Q: What does optB88-vdW//rev-vdW-DF2 give for the surface reaction HCOOH* → COOH* + H* over Mo(110) in the presence of 2.3 adsorbed acac groups per nm² (1.75 nm² cell, acac: acetylacetonate) (remark: the same calculation in rev-vdW-DF2 missed its lab check on clean surfaces' barriers; the layer has a lower arrangement that the search missed; the saddle is mainly another motion than the bond's breaking)?
A: The activation energy from the adsorbed reactant is 0.20 eV and the E_a of the reverse step, with the products adsorbed apart as the reference is 0.46 eV.

Task: estimate the RPBE//rev-vdW-DF2 result for the reaction CCHCCC* → CCHCC* + C* on Al/Ru-terminated RuAl(110).
Answer: activation energy from the adsorbed reactant 1.06 eV

Q: What does RPBE//rev-vdW-DF2 give for the surface reaction CH3Cl* → CH3* + Cl* over θ-CuAl2(101) (Al/Cu termination)?
A: The activation energy from the adsorbed reactant is 0.82 eV and the apparent activation energy relative to the gas-phase reactant is 0.91 eV.

Task: estimate the rev-vdW-DF2 result for the loss of one H atom from adsorbed CH3CH(CH3)OH to the Ru(0001) surface, leaving CH3C(CH3)OH* and H*, at a CH3 precoverage of 5.9 per nm² (periodic surface cell of 1.02 square nanometres) (remark: this method missed its lab check on clean surfaces' barriers).
Answer: activation energy from the adsorbed reactant 1.27 eV, apparent activation energy relative to the gas-phase reactant 0.68 eV and TS energy shift, covered minus clean surface, gas-referenced 0.78 eV

Q: What does RPBE//rev-vdW-DF2 give for the acetylacetonate complex Rh(acac)(CO)2* splitting into Rh(acac)(CO)* and CO* on Rh(111) precovered to 11.4 Al per nm² (1.57 nm² cell, acac: acetylacetonate) (remark: the surface itself rearranges; a bond is so stretched that an adsorbate may be little more than its pieces; it may split as it lands; the layer has a lower arrangement that the search missed; the search may have missed a lower arrangement of the layer)?
A: The activation energy from the adsorbed reactant is 0.85 eV.

Q: What does r²SCAN+rVV10//rev-vdW-DF2 give for CH2C(CH2)N* → CH2C(CH)N* + H* on the Ni/Si-terminated NiSi(010) surface (lattice parameters b < a < c) (remark: the same calculation in rev-vdW-DF2 missed its lab check; the surface itself rearranges)?
A: The activation energy from the adsorbed reactant is 1.24 eV.

Task: estimate the rev-vdW-DF2 result for the reaction Ir(EtCp)(chd)* → Ir(cyclo[C(CHCH3)CHCHCHCH])(chd)* + H* on Ir(111) precovered with 5.6 NH per nm² (1.61 nm² cell, chd: 1,3-cyclohexadiene) (remark: this method missed its lab check on clean surfaces' barriers; the layer rearranges into a lower form than its reference; the barrier may be too high, as the path starts above the reactants' lowest state; counts from the reactant's rearranged layer; the top may be too high, as its layer is in a higher form than the reactant's; the search may have missed a lower arrangement of the layer).
Answer: activation energy from the adsorbed reactant 1.39 eV

Task: estimate the optB88-vdW//rev-vdW-DF2 result for dissociation of adsorbed NiHCl into NiCl* and H* on Al-terminated NiAl(100) (remark: the same calculation in rev-vdW-DF2 missed its lab check).
Answer: activation energy from the adsorbed reactant 0.61 eV

Task: estimate the optB88-vdW//rev-vdW-DF2 result for SiHCl3* → SiHCl2* + Cl* on F-precovered, Si-terminated Mo3Si(110) (14.8 F/nm²) (periodic surface cell of 1.35 square nanometres) (remark: the same calculation in rev-vdW-DF2 missed its lab check on clean surfaces' barriers; the surface itself rearranges; the layer rearranges into a lower form than its reference; the layer has a lower arrangement that the search missed; the barrier may be too high, as the path starts above the reactants' lowest state; counts from the reactant's rearranged layer; the top may be too high, as its layer is in a higher form than the reactant's; may include a further rebuilding of the surface; a lower path may have been missed).
Answer: activation energy from the adsorbed reactant 3.70 eV

Q: What does optB88-vdW//rev-vdW-DF2 give for SiH3CH3(ads) → SiH2CH3(ads) + H(ads) on CoSi2(111) (Si termination, Si precoverage 16.1 nm⁻²) (periodic surface cell of 1.12 square nanometres) (remark: the same calculation in rev-vdW-DF2 missed its lab check on clean surfaces' barriers)?
A: The activation energy from the adsorbed reactant is 0.68 eV, the E_a of the reverse step, with the products adsorbed apart as the reference is 1.59 eV and the apparent activation energy relative to the gas-phase reactant is 0.36 eV.

Q: What does RPBE//rev-vdW-DF2 give for hydrogen transfer from adsorbed Ta(CH3O)4(NH) to the N-terminated ε-TaN(10-11) surface to form adsorbed Ta(CH3O)4N?
A: The activation energy from the adsorbed reactant is 0.96 eV.

Task: estimate the r²SCAN+rVV10//rev-vdW-DF2 result for the reaction Hf(NH2)CpCl2* → HfCpCl2* + NH2* on Hf/N-terminated HfN(100) (remark: the same calculation in rev-vdW-DF2 missed its lab check).
Answer: activation energy from the adsorbed reactant 0.90 eV

Task: estimate the RPBE//rev-vdW-DF2 result for SiH3CH3* → SiH2CH3* + H* on I-precovered, Si-terminated tetragonal MoSi2(112) (5.6 I/nm²) (periodic surface cell of 1.24 square nanometres) (remark: the surface itself rearranges; the barrier may be far too high, as the path may not begin at the reactant's lowest pose; the layer rearranges into a higher form than its reference, and a lower one may exist; the search may have missed a lower arrangement of the layer; the reactant is unbound in this method, so this means little).
Answer: activation energy from the adsorbed reactant 1.83 eV

Q: What does optB88-vdW//rev-vdW-DF2 give for SiH3N(CH3)2* → SiH2N(CH3)2* + H* on O-precovered, Si-terminated tetragonal WSi2(112) (12.9 O/nm²) (periodic surface cell of 1.24 square nanometres) (remark: the same calculation in rev-vdW-DF2 missed its lab check on clean surfaces' barriers; the surface itself rearranges; may include a further rebuilding of the surface)?
A: The activation energy from the adsorbed reactant is 1.35 eV and the TS energy shift, covered minus clean surface, gas-referenced is 0.64 eV.

Q: What does optB88-vdW//rev-vdW-DF2 give for the splitting of surface-bound SiH3Cl into surface-bound SiH3 and Cl on the Co/Si-terminated (100) face of CoSi already carrying 3.4 CO adsorbates per square nanometer (periodic surface cell of 1.17 square nanometres) (remark: the same calculation in rev-vdW-DF2 missed its lab check on clean surfaces' barriers; it may split as it lands; the barrier may be too high, as the path starts above the reactants' lowest state)?
A: The activation energy from the adsorbed reactant is 0.54 eV.

Task: estimate the rev-vdW-DF2 result for F ligand detachment on Al-terminated Ni2Al3(10-11) (Al(N(CH3)2)F → Al(N(CH3)2) + F, all species adsorbed) (remark: this method missed its lab check).
Answer: activation energy from the adsorbed reactant 0.67 eV